DFT results

With r2SCAN+rVV10, we obtain for tetragonal (P42/nmc) Hf0.5Zr0.5O2 with Sr on 3.12% of the cation sites and compensating vacancies on 1.56% of the O sites (clamped to the polar phase's (001) plane at +1% biaxial strain, in its own lowest orientation, one quasi-random Zr16Hf15SrO63 cell) (remark: the tetragonal cell is distorted, and is tetragonal only on average) a mean Bader charge of Sr of 1.60 e, a mean Bader charge of Hf of 2.72 e, a mean Bader charge of Zr of 2.69 e and a mean Bader charge of O of -1.36 e.
With r2SCAN+rVV10, we obtain for Sr-doped antipolar orthorhombic Pbca HfO₂ with 3.12% Sr on the cation sites and 1.56% charge-compensating O vacancies on the O sites (film constrained in plane to the (111) net of the polar phase, biaxially strained by -2%, own lowest-energy orientation, alloy modeled by one Hf₃₁SrO₆₃ SQS) a mean Bader charge of Sr of 1.59 e, a mean Bader charge of Hf of 2.72 e and a mean Bader charge of O of -1.36 e.
Calculations on Sr-doped antipolar orthorhombic Pbca ZrO₂ with 3.12% Sr on the cation sites and 1.56% charge-compensating O vacancies on the O sites (film constrained in plane to the (111) net of the polar phase, biaxially strained by +3%, own lowest-energy orientation, alloy modeled by one Zr₃₁SrO₆₃ SQS) with r2SCAN+rVV10 yield a mean Bader charge of Sr of 1.61 e, a mean Bader charge of Zr of 2.69 e and a mean Bader charge of O of -1.35 e.